Calculated properties

When the second transition state for cleavage of the Al–As bond in the AlAs cluster model AlCl₂(H₂O)-AsH₂ by OH⁻ in water (3 further explicit waters, etchant at 1 mol/L, hydrolysis; at this point: H transfer) is calculated with B3LYP-D4/C-PCM, the d(Al–As) for the bond to the leaving group is 4.304 angstrom and the modulus of the imaginary frequency ω<sub>i</sub> is 763 cm-1.